Calculated properties

According to DD-PBE0 on HSE06 geometries, the (V<sub>Si</sub>–V<sub>Ge</sub>) defect complex in zinc-blende SiGe (an ordered alloy, charge -2, spin 1, about Cs symmetry, nucleus: Ge with 4 Si at 2.40 to 2.43 Å, 4.06 Å from the atom with the most spin, mean of 2 alike) (remark: the isotropic part lacks core polarization) has an isotropic ⁷³Ge hyperfine constant of -5.67 MHz and an anisotropic ⁷³Ge hyperfine coupling constant b (A∥ = a + 2b) of -0.87 MHz. At the PBEsol on HSE06 geometries level, the (V<sub>O</sub>–V<sub>O</sub>) defect complex in α-quartz GeO<sub>2</sub> (charge -1, spin 1/2, about C2 symmetry, nucleus: Ge with 2 O at 1.83 Å, with the most spin) (remark: the isotropic part lacks core polarization) shows an isotropic ⁷³Ge hyperfine constant of -415 MHz and an anisotropic ⁷³Ge hyperfine coupling constant b (A∥ = a + 2b) of -6.53 MHz. According to HSE06 hybrid DFT, the (V<sub>Ge</sub>–V<sub>Ge</sub>) defect complex in Ge-I (at the measured lattice, charge -3, spin 1/2, about C1 symmetry, nucleus: Ge with 4 Ge at 2.46 to 2.52 Å, 5.63 Å from the atom with the most spin) (remark: probably depends on the cell's size; sensitive to the k-mesh; rough, as it's sensitive to the k-mesh; the isotropic part lacks core polarization) has an isotropic ⁷³Ge hyperfine constant of -23.2 MHz and an anisotropic ⁷³Ge hyperfine coupling constant b (A∥ = a + 2b) of -2.00 MHz.